Calculated properties

compound & case & functional & remark & out-of-plane IR intensity per cell [km/mol] \\
\hline
α-cristobalite SiO2(101) with 4.9 single silanols per nm² & band of the Mo-O stretch of O bonded to Mo (one mode per cell) at the reacting site before the step O-MoOCl3* + H → O-MoOCl2* + HCl (earlier: MoOCl4 binds at O-H and loses Cl as HCl), 1.6 nm² cell & rev-vdW-DF2 & not checked against measurements & 10 \\